r2SCAN on r2SCAN+rVV10 geometries run on bare (111)-oriented platinum surface, surface Pt atom (bonded to 9 Pt, and to C of the adsorbate; 0.1 Å above the adsorbate-free surface's top heavy atom; one of 3 alike) beside the adsorbed product of the step Pt(MeCp)Me3 → C9H15Pt* + H* (Pt(MeCp)Me3 dissociates at a C-H bond of the ring's methyl), coverage 0.94 per nm² (remark: the program warned about the relaxation's electronic state; the product may have lower forms) finished: Bader charge of Pt (ground state) = 0.01 e, Bader charge of Pt (with the core hole, counting its charge) = 0.06 e, range of the initial-state Pt 4f7/2 shifts over the like atoms (highest less lowest) = 0.18 eV
DFT-r2SCAN run on CeO2 (Fm-3m), fluorite-type structure, in tension along [100], other stresses relaxed (remark: run without spin, though a magnetic state lies lower at the highest stress; past the first instability in r2SCAN) finished: strain energy (at 52.5% tensile strain) = 2244.1 meV/atom, strain energy (at 55% tensile strain) = 2397.0 meV/atom, strain energy (at 57.5% tensile strain) = 2549.1 meV/atom
r2SCAN+rVV10 run on rutile TiO2 with 1 La for Ti and 1 Cl for O in 16 formula units, lowest arrangement found, stress-free, space group Cm, the ideal rutile cell's axes a ≤ b (remark: this method missed its lab check; the rutile cell can't hold a distortion that may lower it; functionals disagree on whether it's polar; the cell is polar, so this may be a frozen ferroelectric's response; its symmetry isn't settled; undoped rutile TiO2 comes out much too soft) finished: soft-mode frequency along a = 4 cm-1, soft-mode frequency along b = 4 cm-1, soft-mode frequency along c = 76 cm-1, soft-mode share of the ionic permittivity along a = 0.89, soft-mode share of the ionic permittivity along b = 0.89, soft-mode share of the ionic permittivity along c = 0.34
ωB97M-V/SMD//B3LYP-D4 run on cleavage of the Si–N bond of the silicon nitride cluster model Si(NH2)3-NH2 by H3PO4 in aqueous solution, 4 further explicit waters, etchant at 1 mol/L, associative path (remark: this method missed its lab check) finished: electronic energy of the product complex relative to the separated reactants = -218.8 kJ/mol